DFT results

PET-OMat-S (machine-learned potential) run on Ru9Ni [P-6m2], -2.4% biaxial strain in the (0001) plane finished: energy relative to the unstrained cell = 31.29 meV/atom, mean in-plane stress, positive in tension = -16.81 GPa
r2SCAN+D3(BJ)-ATM run on TaAs [I4_1md], +2% uniaxial strain along [100] finished: energy relative to the unstrained cell = 3.791 meV/atom, uniaxial stress, positive in tension = 3.832 GPa
r²SCAN run on SiO2 [P1], +2% uniaxial strain along [100] finished: energy relative to the unstrained cell = 2.254 meV/atom, uniaxial stress, positive in tension = 2.347 GPa
GGA-PBEsol run on Y3ScO6 [R-3], +0.75% biaxial strain in the (10-10) plane finished: energy relative to the unstrained cell = 1.189 meV/atom, mean in-plane stress, positive in tension = 1.958 GPa
PET-MAD-S 1.6+D3(BJ) (machine-learned potential) run on monoclinic NbAlO4, +1.5% uniaxial strain along [010] finished: energy relative to the unstrained cell = 2.268 meV/atom, uniaxial stress, positive in tension = 4.079 GPa
SevenNet-l3i5 (machine-learned potential) run on Mo2MnMgO8 [P2], +1% biaxial strain in the (010) plane, other dimensions held finished: energy relative to the unstrained cell = 2.094 meV/atom, mean in-plane stress, positive in tension = 2.819 GPa
Stillinger-Weber (force field) run on Cd3SSe2 [P3m1], +3.6% uniaxial strain along [0001], other dimensions held finished: energy relative to the unstrained cell = 11.26 meV/atom, uniaxial stress, positive in tension = 3.679 GPa
SevenNet-l3i5 (machine-learned potential) run on InCoTiHf [P4mm], -2% uniaxial strain along [110] finished: energy relative to the unstrained cell = 1.751 meV/atom, uniaxial stress, positive in tension = -1.587 GPa
r²SCAN run on AgCsS3 [C2/c], +2% biaxial strain in the (001) plane, other dimensions held finished: energy relative to the unstrained cell = 2.133 meV/atom, mean in-plane stress, positive in tension = 0.652 GPa
PET-MAD-S 1.6 (machine-learned potential) run on BaSrTi2O6 [P4mm], +1.6% biaxial strain in the (001) plane finished: energy relative to the unstrained cell = 6.142 meV/atom, mean in-plane stress, positive in tension = 4.825 GPa
MACE-MPA-0 (machine-learned potential) run on InCo6Fe5 [Immm], +1.6% biaxial strain in the (001) plane, other dimensions held finished: energy relative to the unstrained cell = 8.560 meV/atom, mean in-plane stress, positive in tension = 6.702 GPa
rVV10 run on C9H9NO2 [P-1], -1.2% biaxial strain in the (001) plane finished: energy relative to the unstrained cell = 0.222 meV/atom, mean in-plane stress, positive in tension = -0.349 GPa